DFT results

Calculations on the reaction Si2H6* → 2 SiH3* on Si-terminated CoSi2(111) precovered with 2.7 (Cp) per nm² (1.49 nm² surface supercell) with rev-vdW-DF2 (remark: the barrier may be far too high, as the path may not begin at the reactant's lowest pose; the layer rearranges into a higher form than its reference, and a lower one may exist; the search may have missed a lower arrangement of the layer) yield a Si–Si distance at the transition state (breaking bond) of 2.56 angstrom, a modulus of the imaginary harmonic frequency of the transition structure on a rigid slab of 267 cm^-1, a net adsorbate charge at the transition state from Bader analysis of -0.05 e and a change in forward activation energy on including zero-point energy of -0.02 eV.